Calculated properties

HSE gives orthorhombic SrCaAg₄Ge₂S₈ (space group P222) an average volume per atom of 22 Å³/atom.
r²SCAN predicts that orthorhombic HfPtGe (space group Pnma) has an average volume per atom of 17 Å³/atom.